Calculated properties

[HISS] BaMnAs2O8 (100) [C2/m], slab thickness = 12.1 Å (remark: not the ground state): net moment = 0.14 μB/atom
[DFT-PBEsol] IrRhCoCu [P3m1], (11-20) surface, 4.0 Å film: net moment = 0.61 μB/atom
[hybrid DFT (HSE06)] CaZn3RuO6 [R-3c]: net moment = 0.18 μB/atom
[DFT-PBEsol] Fe3Ge2 [R-3m]: net moment = 0.97 μB/atom; vs experiment: Fe1.5Ge (alloy, Ni2In type, P63/mmc): saturation moment per atom 0.84 μB
[HISS] LaCoSb2 (100) [P4/nmm], slab thickness = 10.9 Å: net moment = 0.49 μB/atom
[DFT-PBEsol] NaLiMn3Te4 [Cm]: net moment = 1.61 μB/atom
[hybrid DFT (HSE06)] Pd2NiAu [R-3m], (10-10) surface, 7.9 Å film (remark: doubtful: the cells may be in different spin or electronic states, so their differences needn't come from the stated change): net moment = 0.41 μB/atom
[DFT (r2SCAN)] CsCuCoS2 (100) [I-4m2], slab thickness = 3.8 Å (remark: doubtful): net moment = 0.35 μB/atom
[HISS] Ni3In (311) [Pm-3m], slab thickness = 4.4 Å: net moment = 0.67 μB/atom
[hybrid DFT (HSE06)] NdY3S6 (100) [P2_1/m], slab thickness = 10.3 Å: net moment = 0.30 μB/atom
[GAM] MoSi3C4 [Fmm2]: net moment = 0.25 μB/atom
[DFT (r2SCAN)] La2MnGaO6 [R-3]: net moment = 0.40 μB/atom
[DFT-PBEsol] CoNi4 [I4/m]: net moment = 0.83 μB/atom
[vdW-DF-cx] NiFe, (110) film, about 10 Å thick ({110} on the underlying cubic axes): net moment = 1.67 μB/atom
[DFT-PBEsol] Cs2KMoBr6 [Fm-3m]: net moment = 0.30 μB/atom
[hybrid DFT (HSE06)] Pt4Ni3Ga [I4/mmm]: net moment = 0.56 μB/atom